With PBEsol on HSE06 geometries, we obtain for the scandium-vacancy pair (ScMg–VO) in magnesium oxide (charge 0, spin 1/2, about C2v symmetry, nucleus: Sc with 5 O at 2.13 to 2.25 Å, part of the defect and with the most spin) (remark: not checked against measurements) a ⁴⁵Sc quadrupolar coupling constant CQ of 6.52 MHz.
With PBEsol on HSE06 geometries, we obtain for Sc on Hf's site next to Y on Hf's site in HfZrO4 (space group Pc) (polar orthorhombic phase, Hf and Zr in alternate (001) planes, charge -1, spin 1/2, about C1 symmetry, nucleus: Sc with 7 O at 2.05 to 2.32 Å, part of the defect, 2.05 Å from the atom with the most spin) (remark: not checked against measurements; this charge is never the stable one) a ⁴⁵Sc quadrupolar coupling constant CQ of 17.9 MHz.
With HSE06, we obtain for the arsenic-scandium pair (AsSi–ScSi) in 4H-silicon carbide (4H polytype, charge +1, spin 1/2, on the hexagonal site of Si and the quasi-cubic site of Si, about Cs symmetry, nucleus: Sc with 5 C at 2.09 to 2.89 Å, part of the defect, 2.16 Å from the atom with the most spin) (remark: not checked against measurements) a ⁴⁵Sc quadrupolar coupling constant CQ of 16.5 MHz and a quadrupole asymmetry parameter of 0.83.